Computed values

formula; system; theory; remark; core-level Ta 4f7/2 binding energy (from the Fermi level, calibrated to one measured line) [eV]
Ru(0001) with 1 ML of H in fcc sites; "Ta atom (in C16H40N4Ta, which has no bond to the surface; bonded to 4 N) of reacted Ta(NtBu)(NEt2)3 (turned into C16H40N4Ta (with H from the slab, with no bond to the surface)), θ = 0.63 nm⁻²"; PBEsol ΔSCF on r2SCAN+rVV10 geometries; "its lab check passed, but had no case like this; its calibration, in a metal, may not carry over; other products may be lower; a charge-transfer final state, so the main line may lie higher; less sure for a transition metal in a compound"; 24.48